First-principles data

WPd2 in #71
functional: r2SCAN
average QTAIM atomic volume of W: 14.3 Å³
average QTAIM atomic volume of Pd: 15.1 Å³

La2ZnPtO6 in #14
functional: r2SCAN
average QTAIM atomic volume of La: 17.6 Å³
average QTAIM atomic volume of Zn: 8.2 Å³
average QTAIM atomic volume of Pt: 12.2 Å³
average QTAIM atomic volume of O: 11.8 Å³

BaAl2O4 in #19
functional: r2SCAN
average QTAIM atomic volume of Ba: 25.4 Å³
average QTAIM atomic volume of Al: 3.5 Å³
average QTAIM atomic volume of O: 17.8 Å³

Sc6Au2ON in Fm-3m
functional: r2SCAN
average QTAIM atomic volume of Sc: 11.1 Å³
average QTAIM atomic volume of Au: 37.2 Å³
average QTAIM atomic volume of O: 11.9 Å³
average QTAIM atomic volume of N: 13.4 Å³

Ti6CuBi2 in #189
functional: r2SCAN
average QTAIM atomic volume of Ti: 13.7 Å³
average QTAIM atomic volume of Cu: 21.8 Å³
average QTAIM atomic volume of Bi: 31.9 Å³

Na3TiCl6 in #14
functional: r2SCAN+U
average QTAIM atomic volume of Na: 9.6 Å³
average QTAIM atomic volume of Ti: 9.5 Å³
average QTAIM atomic volume of Cl: 31.9 Å³

Ni4Be3Si in #166
functional: r2SCAN
average QTAIM atomic volume of Ni: 14.3 Å³
average QTAIM atomic volume of Be: 2.1 Å³
average QTAIM atomic volume of Si: 10.7 Å³

Sc4Pt9Al24 in #2
functional: r2SCAN
average QTAIM atomic volume of Sc: 12.1 Å³
average QTAIM atomic volume of Pt: 38.5 Å³
average QTAIM atomic volume of Al: 8.9 Å³

Ti11Rh9Pt4 in #65
functional: r2SCAN
average QTAIM atomic volume of Ti: 9.5 Å³
average QTAIM atomic volume of Rh: 19.3 Å³
average QTAIM atomic volume of Pt: 20.1 Å³

Y4Pd15Sb in #123
functional: r2SCAN
average QTAIM atomic volume of Y: 13.2 Å³
average QTAIM atomic volume of Pd: 18.0 Å³
average QTAIM atomic volume of Sb: 17.0 Å³

AgVP2O7 in #14
functional: r2SCAN+U
average QTAIM atomic volume of Ag: 19.5 Å³
average QTAIM atomic volume of V: 7.9 Å³
average QTAIM atomic volume of P: 2.8 Å³
average QTAIM atomic volume of O: 14.1 Å³

RbCuScSe3 in #63
functional: r2SCAN+rVV10
average QTAIM atomic volume of Rb: 26.8 Å³
average QTAIM atomic volume of Cu: 13.7 Å³
average QTAIM atomic volume of Sc: 10.6 Å³
average QTAIM atomic volume of Se: 32.8 Å³